compound; symmetry; system; functional; result
Rb2ZnO2; #139; gap: HSE06, wavelength: 291, thickness: 500; an independent-particle absorption spectrum (r2SCAN+rVV10, shifted to HSE06's gap); "calculated height of the onset of absorption above the band gap 0.92 eV; refractive index at 291 nm 1.98; birefringence at 291 nm 0.343"
Zr2Se3S; R-3m; gap: G0W0, wavelength: 1550, thickness: 500; an independent-particle absorption spectrum (r2SCAN, shifted to G0W0's gap); "calculated height of the onset of absorption above the band gap 0.09 eV; spread of the onset of absorption between polarisations 0.12 eV"
K2SnO3; #62; gap: HSE06, wavelength: 589, thickness: 500; an independent-particle absorption spectrum (r2SCAN, shifted to HSE06's gap); "calculated height of the onset of absorption above the band gap 0.15 eV; refractive index at 589 nm 1.75; birefringence at 589 nm 0.039"
Na7SbS6; #146; gap: HSE06, wavelength: 480, thickness: 500; an independent-particle absorption spectrum (r2SCAN, shifted to HSE06's gap); "calculated height of the onset of absorption above the band gap 0.59 eV; refractive index at 480 nm 2.09; birefringence at 480 nm 0.048"